Simulation summary

compound, system, theory, remark, result
bare (111)-oriented iridium surface, "ordered monolayer of the phosphonic acid C12H24F3O3P (R-PO(OH)2 → RPO3H* + ½ H2, R = 12,12,12-trifluorododecyl), 3.14 molecules per nm², 1 per cell", r²SCAN+rVV10 on rev-vdW-DF2 geometries, not checked against measurements; a thicker slab probably binds a little more strongly, reaction energy per molecule relative to the uncoated surface and gas-phase molecules (negative = favorable) -2.49 eV
HCOO adsorbed on Mo(110) precovered with 2.9 (CH3)3CN per nm², 1.75 nm² cell, r²SCAN+rVV10//rev-vdW-DF2, the same calculation in rev-vdW-DF2 missed its lab check on clean surfaces, formation energy w.r.t. H2O(g) + CH4(g) + H2(g) 0.04 eV
overlayer of Al2O3 on (001)-oriented In0.5Ga0.5As terminated by arsenic atoms, "O atom (bonded to 3 Al at 1.80 to 1.84 Å; 3.0 Å from the defect's centre; 1.8 Å into the amorphous Al2O3 from the interface) at an As dangling bond (backed by one Al, one Ga and one In) with O in place of the As (charge 0; 0.7 Å into the In0.5Ga0.5As from the interface) in a stack", PBEsol ΔSCF on HSE06 geometries, atoms' shifts narrowly missed their lab check; one small model of the interface; the alloy is an ordered stand-in, "O 1s XPS peak shift toward higher binding energy from the average position inside the amorphous Al2O3 before the defect is introduced -0.37 eV; oxygen 1s chemical shift excluding final-state screening, referred to the average photoemission line inside the amorphous Al2O3 film without the defect -0.05 eV; final-state relaxation component of the oxygen 1s photoemission shift from the average line inside the amorphous Al2O3 before the defect is introduced -0.32 eV"
"Si(CH3)2(NH2)-NHSiH3 + HF2⁻ + NH4⁺ reaction (aqueous, Si-N cleavage, SiCN cluster model)", "3 further explicit waters, etchant at 1 mol/L, its parts already together, associative path", LC-ωPBE-D3(BJ)/SMD//B3LYP-D4, "this method missed its lab check; probably overstates the barrier, as another protonated group would leave first; ωB97M-V's Si-N barriers are far below those from measured etch rates", "free energy of activation ΔG_act (25 °C, max. rise from reactants or any prior minimum) 36.0 kJ/mol; log10 of the per-bond transition state theory rate in s⁻¹ at 25 °C with 1 M preformed etchant complex 6.5"